Simulation summary

non-crystalline SiO2 with free OH at an areal density of 1.4 nm⁻², etch step (*O)3Si(OH) + HF(g) → (*O)2SiF(OH) + *OH (HF breaking the Si-O back bond), at the Si that starts bonded to O at 1.62, O at 1.63, O at 1.65 and O at 1.66 Å, whose 1.66 Å bond breaks, 1.45 nm² cell by r²SCAN+rVV10 (remark: one patch of a glass that a learned potential made; one site of one small amorphous model; the surface is metastable, as it has a lower form) -> product Si-F bond length (new bond) 1.60 Å, product O-H bond length (new bond) 0.96 Å